## Ta3Nb2VC6 [C2/m]
r2SCAN+SOC results
density of states within about 0.4 eV of the Fermi energy: 0.388 states/eV per atom

## BaEuTi2O5 [I4mm]
DFT (r2SCAN) results
density of states within about 0.4 eV of the Fermi energy: 0.697 states/eV per atom
spin polarization P close to the Fermi level: 61.41 %
maximum site-projected spin moment: 6.796 μB
enthalpy of mixing ΔH_mix from the P4/mmm end members Ba₂Ti₂O₅ and Eu₂Ti₂O₅: 16.12 meV/atom

## In₆GaTe₄Se₃ [Cm, No. 8], Cl at the Se position (ClSe) (site 3 of 3), 1 of 9 replaced
DFT (PBEsol) results
density of states within about 0.4 eV of the Fermi energy: 0.430 states/eV per atom

## NiAs-type TiSe [P63/mmc], Nb substituting for Ti, 1 in 18
DFT (PBEsol) results
density of states within about 0.4 eV of the Fermi energy: 0.608 states/eV per atom

## Ca₉In₄ [I4/m, No. 87]
MS-B86bl results
density of states within about 0.4 eV of the Fermi energy: 0.782 states/eV per atom

## β-elemental mercury [I4/mmm, No. 139], neutral vacancy (VHg), simulation box of 32 atoms
hybrid DFT (HSE06) results
density of states within about 0.4 eV of the Fermi energy: 0.195 states/eV per atom

## Y₆RhZn₅ [Cmmm, No. 65]
DFT (r2SCAN) results
density of states within about 0.4 eV of the Fermi energy: 0.610 states/eV per atom

## TiRh₆Al₅ [Cmmm, No. 65], neutral vacant Al site (VAl) (site 3 of 3), simulation box of 36 atoms
HISS results
density of states within about 0.4 eV of the Fermi energy: 0.189 states/eV per atom

## NiTa2S6, sheet
DFT-LDA results
remark: doubtful
density of states within about 0.4 eV of the Fermi energy: 0.185 states/eV per atom

## Zr₂PtPdCu₂In₂ [P4̄m2, No. 115]
hybrid DFT (HSE06) results
density of states within about 0.4 eV of the Fermi energy: 0.303 states/eV per atom

## Ag₂Ga₃Al₆ [R3̄m, No. 166], Cd at the Ga position (CdGa) (site 1 of 2), 1 of 12 replaced
DFT (r2SCAN) results
density of states within about 0.4 eV of the Fermi energy: 0.332 states/eV per atom

## Nb₄AlC₃ MAX phase, Co at the Al position (CoAl), 16.7% Co substitution
DFT (PBEsol) results
density of states within about 0.4 eV of the Fermi energy: 0.311 states/eV per atom
spin polarization P close to the Fermi level: -18.07 %
total spin magnetic moment of the cell: 1.761 μB
maximum site-projected spin moment: 1.664 μB

## Ta₂TiC₂Si [I4mm, No. 107], neutral vacant Ta site (VTa) (5-fold site), simulation box of 30 atoms
hybrid DFT (HSE06) results
density of states within about 0.4 eV of the Fermi energy: 0.271 states/eV per atom

## LiIrGa₂ [Fm3̄m, No. 225], neutral antisite Ga on the Ir sublattice (GaIr), simulation box of 32 atoms
rVV10 results
density of states within about 0.4 eV of the Fermi energy: 0.341 states/eV per atom

## Sr₂Au₃ [Cmcm, No. 63]
DFT-LDA results
density of states within about 0.4 eV of the Fermi energy: 0.407 states/eV per atom

## L1₁-ordered PtCu, Li at the Pt position (LiPt), 1 of 16 replaced
DFT (r2SCAN) results
density of states within about 0.4 eV of the Fermi energy: 0.470 states/eV per atom

## SrMg₄Y₃ [P4/mmm, No. 123], Ag at the Mg position (AgMg), 1 of 16 replaced
hybrid DFT (HSE06) results
density of states within about 0.4 eV of the Fermi energy: 0.762 states/eV per atom

## Zr₂AuZn [I4/mmm, No. 139], Mg at the Zn position (MgZn), 1 of 8 replaced
vdW-DF3-opt2 results
density of states within about 0.4 eV of the Fermi energy: 0.978 states/eV per atom

## NbCoAl [Amm2, No. 38], neutral antisite Co on the Nb sublattice (CoNb) (next to 5 Al, 7 Co and 4 Nb), simulation box of 36 atoms
DFT (PBEsol) results
density of states within about 0.4 eV of the Fermi energy: 0.946 states/eV per atom
spin polarization P close to the Fermi level: -2.14 %
total spin magnetic moment of the cell: 0.691 μB
maximum site-projected spin moment: 0.594 μB

## Ta5Mo4Fe [P4/mmm], neutral Mo vacancy (8-fold site), 40-atom cell
r2SCAN+rVV10 results
density of states within about 0.4 eV of the Fermi energy: 0.738 states/eV per atom
spin polarization P close to the Fermi level: 6.14 %
total spin magnetic moment of the cell: 3.521 μB
maximum site-projected spin moment: 1.793 μB

## ZrI₂Cl [Ama2, No. 40]
r2SCAN+SOC results
density of states within about 0.4 eV of the Fermi energy: 0.436 states/eV per atom

## BaAg₂Al₂ [P4/nmm, No. 129], neutral interstitial O atom (Oᵢ), simulation box of 30 atoms
OFR2 results
density of states within about 0.4 eV of the Fermi energy: 0.500 states/eV per atom

## VWRh₆ [P6̄m2, No. 187], neutral interstitial N atom (Nᵢ), simulation box of 24 atoms
DFT (r2SCAN) results
density of states within about 0.4 eV of the Fermi energy: 0.724 states/eV per atom

## Sr₄MoWO₈ [Cmmm, No. 65]
DFT (PBEsol) results
density of states within about 0.4 eV of the Fermi energy: 0.334 states/eV per atom
spin polarization P close to the Fermi level: -10.64 %
maximum site-projected spin moment: 0.846 μB